When La<sub>3</sub>Au<sub>4</sub>Ga<sub>7</sub> (C2/m) is calculated with DFT-r2SCAN, the electrons per atom (filled shells, Ga 4s) is 1.2, the band centre from the Fermi level (filled shells, Ga 4s) is -6.26 eV, the electrons per atom (filled shells, Ga 4p) is 2.1 and the band centre from the Fermi level (filled shells, Ga 4p) is -3.00 eV.
We ran r²SCAN+rVV10 on Cs<sub>2</sub>Ce<sub>2</sub>NpS<sub>6</sub> (C2/m) and found that its electrons per atom (filled shells, Cs 5p) is 6.0, its band centre from the valence band top (filled shells, Cs 5p) is -9.39 eV, its electrons per atom (filled shells, Ce 5d) is 1.7, its electrons per atom (filled shells, Ce 4f) is 1.2, its band centre from the valence band top (filled shells, Ce 4f) is -0.38 eV and its electrons per atom (filled shells, Np 6d) is 2.2.
When Li<sub>2</sub>Nb<sub>2</sub>SeS<sub>3</sub> (P3m1) is calculated with DFT-r2SCAN, the electrons per atom (filled shells, Nb 4d) is 4.2, the band centre from the valence band top (filled shells, Nb 4d) is -3.47 eV, the electrons per atom (filled shells, Se 4p) is 4.6, the band centre from the valence band top (filled shells, Se 4p) is -4.22 eV, the electrons per atom (filled shells, S 3p) is 4.7 and the band centre from the valence band top (filled shells, S 3p) is -4.64 eV.
We ran r²SCAN+rVV10 on Rb3CeP2Se8 (P21/c) and found that its electrons per atom (filled shells, Se 4p) is 4.6 and its band centre from the valence band top (filled shells, Se 4p) is -2.64 eV.
When C9H12Cl2CuN4 (P-1) is calculated with r²SCAN+rVV10, the electrons per atom (filled shells, H 1s) is 0.6, the band centre from the valence band top (filled shells, H 1s) is -5.34 eV, the electrons per atom (filled shells, Cl 3p) is 5.6 and the band centre from the valence band top (filled shells, Cl 3p) is -1.66 eV.
We ran DFT-r2SCAN on Tm<sub>5</sub>Ir<sub>4</sub>Si<sub>10</sub> (P4/mbm) and found that its electrons per atom (filled shells, Tm 5d) is 2.2, its band centre from the Fermi level (filled shells, Tm 5d) is -3.21 eV, its electrons per atom (filled shells, Ir 5d) is 8.1, its band centre from the Fermi level (filled shells, Ir 5d) is -3.71 eV, its electrons per atom (filled shells, Si 3p) is 2.8 and its band centre from the Fermi level (filled shells, Si 3p) is -3.69 eV.
We ran DFT-r2SCAN on La<sub>6</sub>Fe<sub>9</sub>Al<sub>4</sub>As (I4/mcm) and found that its electrons per atom (filled shells, La 5d) is 2.3, its band centre from the Fermi level (filled shells, La 5d) is -1.65 eV, its electrons per atom (filled shells, La 4f) is 0.1, its band centre from the Fermi level (filled shells, La 4f) is -1.26 eV, its electrons per atom (filled shells, Fe 3d) is 6.7 and its band centre from the Fermi level (filled shells, Fe 3d) is -2.61 eV.
We ran r²SCAN+U on AcCrO<sub>3</sub> (Pm-3m) and found that its electrons per atom (filled shells, O 2p) is 4.9 and its band centre from the valence band top (filled shells, O 2p) is -3.20 eV.
We ran r²SCAN+U on KMnCl<sub>3</sub>·2H<sub>2</sub>O (P-1) and found that its electrons per atom (filled shells, H 1s) is 0.4, its band centre from the valence band top (filled shells, H 1s) is -7.88 eV, its electrons per atom (filled shells, Cl 3p) is 5.7 and its band centre from the valence band top (filled shells, Cl 3p) is -2.05 eV.
When EuZnCl4 (I41/a) is calculated with r²SCAN+rVV10, the electrons per atom (filled shells, Eu 5d) is 0.8, the band centre from the valence band top (filled shells, Eu 5d) is -5.65 eV, the electrons per atom (filled shells, Eu 4f) is 7.0, the band centre from the valence band top (filled shells, Eu 4f) is -0.04 eV, the electrons per atom (filled shells, Zn 3d) is 9.9 and the band centre from the valence band top (filled shells, Zn 3d) is -8.79 eV.
We ran r²SCAN+rVV10 on C8H2Cl2N2O2 (Pnma) and found that its electrons per atom (filled shells, N 2p) is 3.5, its band centre from the valence band top (filled shells, N 2p) is -3.95 eV, its electrons per atom (filled shells, Cl 3p) is 5.0 and its band centre from the valence band top (filled shells, Cl 3p) is -3.67 eV.
We ran DFT-r2SCAN on Sc<sub>3</sub>NiN (Cmcm) and found that its electrons per atom (filled shells, Sc 3d) is 1.7, its band centre from the Fermi level (filled shells, Sc 3d) is -1.95 eV, its electrons per atom (filled shells, Ni 3d) is 8.9, its band centre from the Fermi level (filled shells, Ni 3d) is -1.97 eV, its electrons per atom (filled shells, N 2p) is 4.3 and its band centre from the Fermi level (filled shells, N 2p) is -3.90 eV.
We ran DFT-r2SCAN on Y2Au4Zn3Al (P-4m2) and found that its electrons per atom (filled shells, Y 4d) is 2.2, its band centre from the Fermi level (filled shells, Y 4d) is -2.36 eV, its electrons per atom (filled shells, Au 5d) is 9.7, its band centre from the Fermi level (filled shells, Au 5d) is -5.12 eV, its electrons per atom (filled shells, Zn 3d) is 10 and its band centre from the Fermi level (filled shells, Zn 3d) is -7.53 eV.
We ran DFT-r2SCAN on Ca2RuIr3Ga4 (P-4m2) and found that its electrons per atom (filled shells, Ga 4p) is 2.2 and its band centre from the Fermi level (filled shells, Ga 4p) is -3.25 eV.
We ran r²SCAN+rVV10 on InAtBr<sub>2</sub> (C2/m) and found that its electrons per atom (filled shells, In 5s) is 1.0, its band centre from the valence band top (filled shells, In 5s) is -5.58 eV, its electrons per atom (filled shells, In 5p) is 1.5, its electrons per atom (filled shells, At 6p) is 5.1, its band centre from the valence band top (filled shells, At 6p) is -1.11 eV and its electrons per atom (filled shells, Br 4p) is 5.3.
When Pu2Pt3Si5 (Ibam) is calculated with DFT-r2SCAN, the electrons per atom (filled shells, Si 3p) is 2.7 and the band centre from the Fermi level (filled shells, Si 3p) is -4.37 eV.